Al substituting for W (site 2 of 2) in W2MoVS8 [Pmm2] (1 in 4) was studied in PBE+D3(BJ), where its density of states within about 0.4 eV of the Fermi level equals 0.333 states/eV per atom, its spin polarisation near the Fermi level equals 5.51 %, its net spin moment of the cell equals 0.948 μB and its largest spin moment on one atom equals 0.315 μB. Within DFT (PBEsol), a neutral N vacancy (VN) in rock salt HfN (periodic cell with 32 atoms) is found to have a density of states within about 0.4 eV of the Fermi level of 0.323 states/eV per atom. Within DFT (PBE), Cu on the Si site (CuSi) (site 3 of 3) in ordered PtGe$_{0.25}$Si$_{0.75}$ [Pm, #6] (1 out of 12) is found to have a density of states within about 0.4 eV of the Fermi level of 0.243 states/eV per atom. Hf6CoNi3Si6 [Cm] was studied in DFT-LDA, where its density of states within about 0.4 eV of the Fermi level equals 0.551 states/eV per atom. Within DFT (PBE), Ta on the Hf site (TaHf) in ordered Hf$_{0.5}$Ti$_{0.5}$Si$_{2}$ [F222, #22] (1 out of 6) is found to have a density of states within about 0.4 eV of the Fermi level of 0.329 states/eV per atom. Within r2SCAN meta-GGA, TiRh$_{3}$ [Pm$\bar{3}$m, #221] is found to have a density of states within about 0.4 eV of the Fermi level of 0.801 states/eV per atom. ordered Hf$_{0.5}$Zr$_{0.5}$NbW [Pmma, #51] was studied in DFT-LDA (remark: doubtful), where its density of states within about 0.4 eV of the Fermi level equals 0.863 states/eV per atom. Within DFT (PBEsol), tetragonal hafnium niobium oxide HfNbO4 [I41/amd] (remark: doubtful) is found to have a density of states within about 0.4 eV of the Fermi level of 0.615 states/eV per atom. K [Im$\bar{3}$m, #229] was studied in PW91, where its density of states within about 0.4 eV of the Fermi level equals 0.775 states/eV per atom. Within DFT-LDA, S on the As site (SAs) (site 2 of 2) in In$_{3}$NAs$_{2}$ [P3m1, #156] (dopant: S, 12.5%) is found to have a density of states within about 0.4 eV of the Fermi level of 0.123 states/eV per atom. The neutral H interstitial ($\mathrm{H_{i}}$) in γ-Nb$_{5}$Si$_{3}$ (periodic cell with 32 atoms) was studied in vdW-DF2, where its density of states within about 0.4 eV of the Fermi level equals 0.668 states/eV per atom. Within r2SCAN+rVV10, neutral Mo on the W site (MoW) (site 1 of 3) in ordered W$_{0.75}$Mo$_{0.25}$Ge$_{0.25}$Si$_{1.75}$ [Cm, #8] (periodic cell with 36 atoms) is found to have a density of states within about 0.4 eV of the Fermi level of 0.106 states/eV per atom. Neutral Si on the Fe site (SiFe) in Heusler FeCo$_{2}$Si (periodic cell with 32 atoms) was studied in DFT (PBEsol), where its density of states within about 0.4 eV of the Fermi level equals 0.798 states/eV per atom, its spin polarisation near the Fermi level equals -49.30 %, its net spin moment of the cell equals 37.9 μB and its largest spin moment on one atom equals 2.705 μB. Within DFT (PBE), Hf$_{3}$CN$_{2}$ [P2/m, #10] is found to have a density of states within about 0.4 eV of the Fermi level of 0.249 states/eV per atom. Within DFT (PBEsol), Au on the Co site (AuCo) in CoAl$_{6}$ [I4/mmm, #139] (1 out of 5) is found to have a density of states within about 0.4 eV of the Fermi level of 0.433 states/eV per atom. Th$_{5}$Bi$_{3}$ [P6$_{3}$/mcm, #193] was studied in r2SCAN meta-GGA, where its density of states within about 0.4 eV of the Fermi level equals 1.120 states/eV per atom. TiNbAlC [P$\bar{3}$m1, #164] was studied in DFT-LDA, where its density of states within about 0.4 eV of the Fermi level equals 0.341 states/eV per atom. Within GFN1-xTB (tight binding), a neutral Ti vacancy (VTi) (next to 6 Se) in TiSeS [P$\bar{3}$m1, #164] (periodic cell with 24 atoms) (remark: doubtful: it relaxed to a cell whose proportions differ from the given one's by over 8%) is found to have a density of states within about 0.4 eV of the Fermi level of 0.950 states/eV per atom. Within DFT (PBE), Al is found to have a density of states within about 0.4 eV of the Fermi level of 0.423 states/eV per atom. Within BLYP, TaTiO$_{4}$ [Cmmm, #65] is found to have a density of states within about 0.4 eV of the Fermi level of 0.514 states/eV per atom, a spin polarisation near the Fermi level of 46.12 % and a largest spin moment on one atom of 0.478 μB. Within DFT (PBEsol), LiCuZr$_{4}$Sb$_{6}$ [I$\bar{4}$2m, #121] is found to have a density of states within about 0.4 eV of the Fermi level of 0.558 states/eV per atom. Within DFT (PBEsol), a neutral Si vacancy ($\mathrm{Vac_{Si}}$) (site 4 of 7) in VW$_{4}$Ge$_{3}$Si$_{7}$ [Cm, #8] (periodic cell with 30 atoms) is found to have a density of states within about 0.4 eV of the Fermi level of 0.386 states/eV per atom. Within DFT (PBE), Cd on the Au site (CdAu) in AuAg [R$\bar{3}$m, #166] (dopant: Cd, 6.25%) is found to have a density of states within about 0.4 eV of the Fermi level of 0.282 states/eV per atom. Within vdW-DF-cx, Hf on the Nb site (HfNb) (site 1 of 2) in TiNb$_{2}$N$_{3}$ [Cmcm, #63] (dopant: Hf, 25%) is found to have a density of states within about 0.4 eV of the Fermi level of 0.414 states/eV per atom.